r²SCAN with HSE06's shift run on a-Al0.63B0.37O0.879N0.414 (remark: a learned potential made the glass) finished: computed Tauc gap = 5.38 eV, RI at 633 nm = 1.747